First-principles data

We ran r²SCAN with hybrid band edges on Hf$_{0.2}$Sn$_{0.8}$O$_2$/4H-SiC (remark: a learned potential made the glass; this method failed a lab check: barrier for electrons) and found that its electron barrier is -1.842 eV.
We ran r²SCAN+rVV10 with HSE06 band edges on ZrSe$_2$ monolayer supported on Ti$_2$CCl$_2$ (remark: this method failed a lab check: a barrier's change between two contacts, against spectra) and found that its electron barrier is 0.23 eV and its hole barrier is 0.812 eV.
When a L12 VRh$_3$(100) contact on TiO$_2$(112) [I4$_1$/amd] is calculated with r²SCAN+rVV10 with HSE06 band edges (remark: this method failed a lab check: a barrier's change between two metals on one substrate), the electron barrier is 0.30 eV and the hole barrier is 3.29 eV.
When (010)-oriented TiSi contact on (110)-oriented silicon, with tin substituted for silicon at the interface (1.59 × 10¹⁴ atoms per square centimeter) is calculated with HSE06 hybrid DFT (remark: an idealized interface; the same calculation in r2SCAN failed its lab check), the electron barrier is 0.50 eV and the hole barrier is 0.65 eV.
When a hexagonal Hf(10$\bar{1}$1) contact on cubic SrZrO$_3$(110) is calculated with r²SCAN+rVV10 with HSE06 band edges (remark: this method failed a lab check: a barrier's change between two metals on one substrate), the electron barrier is 0.26 eV and the hole barrier is 4.59 eV.
When Os on Ge(001) is calculated with r²SCAN with HSE06 band edges, the electron barrier is 0.59 eV and the hole barrier is 0.06 eV. In experiments on Os on Ge, the Schottky barrier for electrons is 0.4 eV (300 K, n-type).
We ran r²SCAN+rVV10 with HSE06 band edges on a hexagonal Ti$_2$InN(0001) contact on orthorhombic SiSe$_2$(010) (remark: this method failed a lab check: a barrier's change between two metals on one substrate) and found that its electron barrier is 1.41 eV and its hole barrier is 1.25 eV.
We ran r²SCAN with HSE06 band edges on TaSn2 on AlN(10-10) (remark: this method failed its lab check) and found that its electron barrier is 2.49 eV and its hole barrier is 3.12 eV.